Computed values

GaIn5P4As2 (space group P3m1, No. 156) by PET-MAD-S 1.6 (machine-learned potential) → elastic stiffness c44 26.52 GPa, Poisson's ratio (Hill) 0.294, Vickers hardness (empirical model) 4.538 GPa, speed of sound (longitudinal, polycrystalline) 4.567 km/s, transverse acoustic velocity vT in polycrystalline form 2.465 km/s, θD from elastic constants 277.7 K
SnNi2La (space group R-3m, No. 166) by SevenNet-l3i5 (machine-learned potential) → elastic stiffness c44 22.50 GPa, Poisson's ratio (Hill) 0.352, speed of sound (longitudinal, polycrystalline) 4.020 km/s, transverse acoustic velocity vT in polycrystalline form 1.922 km/s, θD from elastic constants 236.6 K
InAl3As3Bi (space group P3m1, No. 156) by BEEF-vdW → elastic stiffness c44 23.01 GPa, Poisson's ratio (Hill) 0.271, speed of sound (longitudinal, polycrystalline) 4.302 km/s, transverse acoustic velocity vT in polycrystalline form 2.412 km/s, θD from elastic constants 264.4 K
In2ZnTi (space group P4/mmm, No. 123) by PET-OMat-S (machine-learned potential) → elastic stiffness c44 40.76 GPa, Poisson's ratio (Hill) 0.283, speed of sound (longitudinal, polycrystalline) 4.224 km/s, transverse acoustic velocity vT in polycrystalline form 2.324 km/s, θD from elastic constants 288.4 K
RhCs2F5 (space group P4/mmm, No. 123) by HSE06 → elastic stiffness c44 10.52 GPa, maximum zone-centre vibrational frequency of the computational cell 524.9 cm-1, Poisson's ratio (Hill) 0.265, speed of sound (longitudinal, polycrystalline) 3.135 km/s, transverse acoustic velocity vT in polycrystalline form 1.774 km/s, θD from elastic constants 208.0 K
Cd2HgZnS4 (space group R3m) by PET-MAD-S 1.6 (machine-learned potential) → elastic stiffness c44 14.75 GPa, Poisson's ratio (Hill) 0.373, speed of sound (longitudinal, polycrystalline) 3.958 km/s, transverse acoustic velocity vT in polycrystalline form 1.782 km/s, θD from elastic constants 207.4 K
KBSiS4 (space group I-4, No. 82) by PET-OMAD-S (machine-learned potential) → elastic stiffness c44 1.52 GPa, Poisson's ratio (Hill) 0.408
RuTaN (space group P4/nmm, No. 129) by PET-OMAD-S (machine-learned potential) → elastic stiffness c44 131.6 GPa, Poisson's ratio (Hill) 0.282, speed of sound (longitudinal, polycrystalline) 6.036 km/s, transverse acoustic velocity vT in polycrystalline form 3.325 km/s, θD from elastic constants 485.2 K
Cu2CdSiSe4 (space group I-42m, No. 121) by MACE-MPA-0 (machine-learned potential) → elastic stiffness c44 28.26 GPa, Poisson's ratio (Hill) 0.339, speed of sound (longitudinal, polycrystalline) 4.045 km/s, transverse acoustic velocity vT in polycrystalline form 1.998 km/s, θD from elastic constants 234.1 K
AlNb (space group P63/mmc, No. 194) by PET-OMAD-S (machine-learned potential) → elastic stiffness c44 83.99 GPa, Poisson's ratio (Hill) 0.347, speed of sound (longitudinal, polycrystalline) 5.821 km/s, transverse acoustic velocity vT in polycrystalline form 2.820 km/s, θD from elastic constants 368.5 K
InNiAu2 (space group I4/mmm, No. 139) by PET-OMat-S (machine-learned potential) → elastic stiffness c44 23.58 GPa, Poisson's ratio (Hill) 0.443, speed of sound (longitudinal, polycrystalline) 3.222 km/s, transverse acoustic velocity vT in polycrystalline form 1.027 km/s, θD from elastic constants 135.7 K
NiAuCd2 (space group R3m) by PET-OMat-S (machine-learned potential) → elastic stiffness c44 18.00 GPa, Poisson's ratio (Hill) 0.396, speed of sound (longitudinal, polycrystalline) 3.106 km/s, transverse acoustic velocity vT in polycrystalline form 1.287 km/s, θD from elastic constants 165.8 K
Sc3Y2N5 (space group I4/mmm) by PET-OMAD-S (machine-learned potential) → elastic stiffness c44 138.9 GPa, Poisson's ratio (Hill) 0.190, speed of sound (longitudinal, polycrystalline) 8.495 km/s, transverse acoustic velocity vT in polycrystalline form 5.257 km/s, θD from elastic constants 743.7 K
Hf3ScO2S2 (space group P3m1, No. 156) by SevenNet-0 (machine-learned potential) (remark: doubtful: it relaxed to a cell whose proportions differ from the given one's by over 8%) → elastic stiffness c44 52.09 GPa, Poisson's ratio (Hill) 0.361, speed of sound (longitudinal, polycrystalline) 4.896 km/s, transverse acoustic velocity vT in polycrystalline form 2.284 km/s, θD from elastic constants 316.4 K
TiNbSi (space group P4/nmm) by PET-OMat-S (machine-learned potential) (remark: doubtful: the cell is unstable against strain in DFT) → elastic stiffness c44 58.45 GPa, Poisson's ratio (Hill) 0.391
Al2In3P4Sb (space group R3m, No. 160) by PET-OMat-S (machine-learned potential) → elastic stiffness c44 23.91 GPa, Poisson's ratio (Hill) 0.298, Vickers hardness (empirical model) 4.086 GPa, speed of sound (longitudinal, polycrystalline) 4.754 km/s, transverse acoustic velocity vT in polycrystalline form 2.549 km/s, θD from elastic constants 287.3 K